Calculated properties

formula & symmetry & case & functional & result & measured \\
\hline
α-titanium monoxide & - & (100) face, 9.7 Å film & GGA-PBEsol & work function φ 2.72 eV & TiO (phase not stated): work function 4.7 eV (photoemission spectroscopy) \\
SrCaO4 & #97 & (100) face, 4.9 Å film & GGA-PBEsol & mean nearest-neighbour distance 1.792 Å; slab thickness between the outermost nuclei 3.347 Å; minimum atomic pair distance r_min 1.489 Å & - \\
gallium antimonide & - & neutral Ga_i, 32-atom cell & PW91 & computed occupied-unoccupied gap 0.000 eV & - \\
Zn3Mg2Te5 & #160 & - & r2SCAN+D4 & computed E_gap 1.97 eV & - \\
fluorite-type cobalt disilicide & #225 & (110) face, 3.8 Å film & GGA-PBEsol & work function φ 4.90 eV & CoSi2 (Fm-3m): work function 4.4 eV (approximate mid-value of reported values) \\
AlPtCo2 & #139 & (100) face, 3.6 Å film & GGA-PBEsol & work function φ 4.75 eV & - \\
CuPt & #187 & (11-20) face, 6.8 Å film & GGA-PBE & γ_surf 1.78 J/m^2 & - \\
TlInAl2Br8 & P-1 & sheet, 2 layers & rev-vdW-DF2 & mean nearest-neighbour distance 2.624 Å; distance between the outermost atomic planes 8.857 Å; avg. interlayer spacing 5.728 Å & - \\